Simulation summary

| crystal | space group | system | expt. | method | remark | result |
|---|---|---|---|---|---|---|
| RbKBr2 | R-3m | - | - | evGW0@r2SCAN | - | computed lowest direct band-gap energy E_dir 7.534 eV |
| HgZnSn2Sb4 | I-4 | - | - | LDA | - | ΔHf 0.05 eV atom⁻¹ |
| K6OTe2 | Fm-3m | - | - | SevenNet-l3i5 (machine-learned potential) | - | lowest ω_opt(Γ) (< 0 if imaginary) 22.56 1/cm |
| Sc3PdGa3Ge2 | P-62m | - | - | HSE06 | - | computed band gap 0.00 eV |
| KAlSi | P-6m2 | - | - | GAM | - | hole effective mass mh* harmonically averaged over directions 0.528 m0; VRH shear modulus G 23.64 GPa; Hill Young's modulus EH 57.55 GPa; elastic stiffness constant C11 115.2 GPa; elastic stiffness constant C12 33.04 GPa |
| Sr2PtSe | P4/mmm | - | - | PBEsol | - | K0 47 GPa |
| Ge2AlTaO6 | R-3m | - | - | HSE06 | without LO-TO splitting | top zone-centre optical mode 862 1/cm |
| TaTiCo6 | P4/mmm | - | - | PBEsol | - | computed band gap 0.00 eV |
| Ta2Ni2Sn | Cmmm | - | - | HISS | - | electronic density of states near the Fermi level (within about 0.2 eV) 0.465 states/eV per atom; VRH shear modulus G 78.07 GPa; Hill Young's modulus EH 206.9 GPa; νH 0.325; longitudinal sound velocity vl (polycrystalline) 4.803 km/s; isotropic aggregate VS 2.446 km/s |
| MgLu3C | Pm-3m | on the lattice of MgY3C | - | r2SCAN | - | average nearest-neighbour interatomic distance 2.704 Å; ⟨dNN⟩ (Lu site, 2-fold coordination) 2.497 Å |
| In2Ga2AlN5 | R3m | - | - | HSE06 | - | computed lowest direct band-gap energy E_dir 1.596 eV |
| MgZn3S4 | P-43m | - | - | r2SCAN | - | volume 20.3 A^3/atom |
| cubic cadmium selenide | F-43m | +2% uniaxial strain along [110] | - | Stillinger-Weber (force field) | - | energy difference ΔE with respect to the unstrained lattice 2.726 meV atom⁻¹; axial stress under uniaxial loading (tensile positive) 1.570 GPa |
| Sr4AsBiO | I4mm | - | - | vdW-DF3-opt2 | - | computed band gap 1.07 eV |
| magnesium metasilicate post-perovskite | Cmcm | -1% uniaxial strain along [010] | unstrained MgSiO3 (enstatite, Pbca): band gap = 8.8 eV (300 K, normal-incidence specular reflectance) | r2SCAN | - | computed lowest direct band-gap energy E_dir 6.099 eV |
| TaNbCo2Si2 | P-4m2 | - | - | PBEsol | - | maximum zone-centre vibrational frequency of the computational cell 379.5 1/cm; E_mix (ref. NbCoSi and TaCoSi, both F-43m) -0.315 meV atom⁻¹ |
| Hf2Nb7 | C2/m | - | - | PBEsol | - | volume 18.3 A^3/atom |
| La2OS2 | Ibam | - | - | PBEsol | - | ΔHf -2.71 eV atom⁻¹ |
| FeRh2In | R-3m | +2% biaxial strain in the (0001) plane | - | LDA | not the ground state | net spin moment 0.00 μB/atom |
| Pd2NiGa | P4/mmm | - | - | HSE06 | - | elastic stiffness constant C13 132.4 GPa; elastic stiffness constant C33 218.6 GPa; elastic stiffness constant C44 84.30 GPa; largest on-site spin moment 1.097 μB; νH 0.317; longitudinal sound velocity vl (polycrystalline) 4.997 km/s |
| In4NSb3 | R3m | - | - | PBEsol | - | electronic density of states near the Fermi level (within about 0.2 eV) 0.196 states/eV per atom |
| CrAlS3 | Cmc2_1 | - | - | LDA | - | largest on-site spin moment 3.125 μB |
| La2AlCd | P4/mmm | - | - | PBEsol | - | lowest ω_opt(Γ) (< 0 if imaginary) 78.26 1/cm |
| Ba2Ga3Si3In2 | C2 | - | - | PET-OMat-S (machine-learned potential) | - | volume 24.7 A^3/atom |